ferroelectric orthorhombic hafnium oxide, point defect C_O, charge +1, spin 1/2, on the O site with 4 Hf at a mean 2.18 Å, about C1 symmetry, nucleus: Hf with 6 O at 2.02 to 2.35 Å and 1 C at 2.51 Å, 2.51 Å from the atom with the most spin
functional: PBEsol on HSE06 geometries
remark: the electron may be partly the host's own; the isotropic part lacks core polarization
¹⁷⁷Hf Fermi contact hyperfine interaction: 25.5 MHz
¹⁷⁷Hf dipolar HFC A_dip (A∥ = A_iso + 2A_dip): 6.71 MHz